{"compound": "monoclinic Hg₂IrF₈", "space_group": "C2/m", "method": "DFT-r2SCAN", "energy of the opposite-spin conduction band minimum above the CBM [eV]": 0.43}
{"compound": "ilmenite-type TiSnO₃", "system": "antimony-for-tin substitution, at the chemical potential limit most favorable to the defect", "method": "r2SCAN+rVV10 with HSE06 band edges", "remark": "further charges may be stable", "formation energy E_f of the defect with charge +1 for a Fermi level at the top of the valence band [eV]": 0.12}
{"compound": "monoclinic Pd₆Ag₅Au", "space_group": "C2/m", "method": "DFT-r2SCAN", "principal EFG component Vzz at the Au site [×10²¹ V/m²]": -6.45, "EFG asymmetry parameter η at the Au site": 0.05, "Au quadrupolar coupling constant CQ (absolute value) [MHz]": 85.4, "max. NQR freq. (Au) [MHz]": 42.7}
{"compound": "hexagonal Ba₃Sr₂As₃", "space_group": "P6₃/mcm", "method": "r2SCAN+rVV10", "electron DOS effective mass [mₑ]": 0.55, "conduction band effective density of states Nc at 300 K [cm^-3]": 1e+19, "separation between the lowest conduction band and the next one of the same spin [eV]": 0.00, "hole effective mass mp* [mₑ]": 1.6, "effective valence band density of states (300 K) [cm^-3]": 1.1e+20}
{"compound": "VRh4Ga3", "space_group": "P4/mmm", "method": "DFT-r2SCAN", "θCW [K]": -9.8}
{"compound": "trigonal Bi₄GeTe₆S", "space_group": "P3̄m1", "system": "mobile holes (h⁺)", "method": "HSE06 + SOC", "peak thermoelectric power factor per relaxation time at 300 K [×10¹⁰ W/(m K² s)]": 7.6, "peak thermoelectric power factor per relaxation time at 600 K [×10¹⁰ W/(m K² s)]": 12, "peak thermoelectric power factor per relaxation time at 900 K [×10¹⁰ W/(m K² s)]": 16}
{"compound": "rhombohedral perovskite lanthanum aluminum oxide", "system": "hydrogen-vacancy pair (Hᵢ–V_{Al})", "method": "DFT-HSE06", "remark": "the host may rearrange around v_Al–H_i(+2); the host may rearrange around v_Al–H_i(+1); a level of v_Al–H_i may be missing", "double donor level (2+/+) above Ev [eV]": 0.66, "double donor level (2+/+) below Ec [eV]": 4.80}
{"compound": "Ga(010) contact to PbI₂ monolayer", "method": "r2SCAN+rVV10", "change in vacuum level upon adsorption of the 2D material [eV]": -0.247}
{"compound": "hexagonal Zr₆VGa₂", "space_group": "P6̄2m", "method": "r2SCAN + SOC", "MAE/V [MJ/m³]": -0.013, "anisotropy energy E_ani [meV per magnetic atom]": -0.016, "spin-only magnetisation [T]": 0.05}
{"compound": "diopside (calcium magnesium metasilicate)", "space_group": "C2/c", "system": "calcium-on-magnesium antisite, at the chemical potential limit most favorable to the defect", "method": "r2SCAN with HSE06 band edges", "formation energy E_f of the defect with charge 0 for a Fermi level at the top of the valence band [eV]": 0.79}
{"compound": "interface between amorphous Sc₀.₈La₀.₂O₁.₅ and GaN", "method": "DFT-r2SCAN", "remark": "a learned potential made the glass", "gate dielectric density [g cm⁻³]": 4.271, "optical permittivity of the dielectric": 4.143}
{"compound": "tetragonal BaFeAsF", "space_group": "P4/nmm", "method": "DFT-HSE06", "calculated direct band gap [eV]": 1.70}
{"compound": "RuVCl6", "space_group": "P31m", "method": "r2SCAN+U+rVV10 shifted to the HSE06 gap", "calculated absorption onset energy minus bandgap [eV]": 0.13, "coefficient of direct absorption for 589 nm light [per μm]": 8.8}
{"compound": "R3c LiNbO3(11-20) on I4/mmm Ba2HfS4(101)", "method": "r2SCAN+rVV10", "work of separation [J/m^2]": 1.10, "interfacial dipole energy [eV]": 1.09}
{"compound": "rhombohedral Sc₂Co₁₇", "space_group": "R3̄m", "method": "r2SCAN + SOC", "orbital moment per Sc atom (M ∥ c) [Bohr magnetons]": -0.026, "orbital contribution to the Sc magnetic moment with spins oriented along the a axis [Bohr magnetons]": -0.025}
{"compound": "tetragonal Nb₂FeCoIr₂Zn₂", "space_group": "P4̄m2", "method": "r2SCAN + SOC", "Fe orbital magnetic moment (spin quantization axis along [110]) [Bohr magnetons]": 0.067, "Co orbital magnetic moment (spin quantization axis along [110]) [Bohr magnetons]": 0.039, "orbital moment per Fe atom (M ∥ c) [Bohr magnetons]": 0.067, "orbital moment per Co atom (M ∥ c) [Bohr magnetons]": 0.037}
{"compound": "Bi2Sb2Te3Se3", "space_group": "R3m", "method": "r2SCAN + SOC", "remark": "The undoped crystal's own electrons and holes change the coefficient by 10 μV/K or more up to 10¹⁹ per cm³ at 300 K, up to 10²⁰ at 600 K and up to 10²⁰ at 900 K, and the second set's often at heavier doping and lower temperature too. Those values hang on the gap, and on giving electrons and holes the same relaxation time. r2SCAN usually makes a gap too narrow. HSE06 gives these bands a gap of 0.06 eV", "intrinsic electrical conductivity in the a direction divided by the relaxation time at 300 K [×10¹⁸ per Ω m s]": 0.25, "intrinsic electrical conductivity in the a direction divided by the relaxation time at 600 K [×10¹⁸ per Ω m s]": 1.9, "intrinsic electrical conductivity in the a direction divided by the relaxation time at 900 K [×10¹⁸ per Ω m s]": 4.3, "undoped electrical conductivity over relaxation time along the c axis at 300 K [×10¹⁸ per Ω m s]": 0.10, "undoped electrical conductivity over relaxation time along the c axis at 600 K [×10¹⁸ per Ω m s]": 0.67, "undoped electrical conductivity over relaxation time along the c axis at 900 K [×10¹⁸ per Ω m s]": 1.3}
{"compound": "MgPtSbO6", "space_group": "P-31c", "method": "DFT-r2SCAN", "magnon stiffness [meV Å²]": 252, "exchange stiffness constant Aex [pJ/m]": 0.97}
{"compound": "monolayer Bi2Se3 on CoSi2(111)", "method": "r2SCAN+rVV10 with HSE06 band edges", "remark": "this method failed a lab check: a barrier's change between two contacts, against spectra", "n-type Schottky barrier height [eV]": -0.49}
{"compound": "orthorhombic Cu₂CdSiTe₂Se₂", "space_group": "Fmm2", "system": "indium-for-cadmium substitution", "method": "DD-RSH-CAM", "donor level (+/0) above Ev [eV]": 1.17, "donor level (+/0) below Ec [eV]": 0.28, "acceptor level (0/-) above Ev [eV]": 1.21, "acceptor level (0/-) below Ec [eV]": 0.24}
{"compound": "Ag₃Sn(100) [Pmmn]/ZnSiO₃(100) [C2/c] interface", "method": "r2SCAN+rVV10", "remark": "this method failed a lab check: work of separation", "work of separation [J/m^2]": 0.76}
{"compound": "tetragonal MnSbO₄", "space_group": "I4₁md", "method": "r2SCAN+U", "incompressibility [GPa]": 203}
{"compound": "monoclinic Co₂Rh₄Ir₃", "space_group": "C2/m", "method": "DFT-r2SCAN", "principal EFG component Vzz at the Co site [×10²¹ V/m²]": 1.80, "EFG asymmetry parameter η at the Co site": 0.98, "Co quadrupolar coupling constant CQ (absolute value) [MHz]": 18.3}
{"compound": "SrCN₂(011̄2) [R3̄m] covered by CsPbCl₃(110) [Pm3̄m]", "method": "r2SCAN+rVV10 with HSE06 band edges", "remark": "this method missed its lab check", "conduction band step from SrCN₂ to CsPbCl₃ [eV]": -1.65}
{"compound": "monolayer Bi2Se3 on W(111)", "method": "r2SCAN+rVV10 with HSE06 band edges", "remark": "the sheet didn't stay whole; this method failed a lab check: a barrier's change between two contacts, against spectra", "n-type Schottky barrier height [eV]": -0.596}
{"compound": "TiCr2Mn3", "space_group": "P4/mmm", "method": "r2SCAN + SOC", "MAE/V [MJ/m³]": -0.13, "anisotropy energy E_ani [meV per magnetic atom]": -0.014}
{"compound": "monoclinic Sr₄Ca₃Ag₂", "space_group": "C2/m", "method": "DFT-r2SCAN", "DOS at the Fermi level [per eV per atom]": 0.56}
{"compound": "rhombohedral HfNb₂Fe₉", "space_group": "R3̄m", "method": "r2SCAN + SOC", "orbital moment per Hf atom (M ∥ c) [Bohr magnetons]": -0.031, "orbital contribution to the Hf magnetic moment with spins oriented along the a axis [Bohr magnetons]": -0.030, "orbital contribution to the Nb magnetic moment with spins oriented along the a axis [Bohr magnetons]": -0.022}
{"compound": "tetragonal Ti₂FeIn", "space_group": "P4/mmm", "method": "DFT-r2SCAN", "remark": "With all its spins parallel, the crystal lies 20 meV per spin above this order in r2SCAN, which is far more than in the model. So its spins don't follow the model, and none of these values can be relied on", "mean spins by Hirshfeld partitioning (Fe) [μB]": 1.95}
{"compound": "triclinic Ti₂V₂O₇", "space_group": "P1", "method": "r2SCAN + SOC", "MAE/V [MJ/m³]": 0.015, "anisotropy energy E_ani [meV per magnetic atom]": 0.0062}
{"compound": "U2SiO8·2H2O", "space_group": "Fddd", "system": "holes", "method": "HSE06 + SOC", "maximum S²σ/τ at 300 K for abs(S) ≥ 100 μV/K [×10¹⁰ W/(m K² s)]": 6.5}
{"compound": "tetragonal La₂FeAuC", "space_group": "P4/mmm", "method": "r2SCAN + SOC", "MAE/V [MJ/m³]": 3.66, "anisotropy energy E_ani [meV per magnetic atom]": 2.5}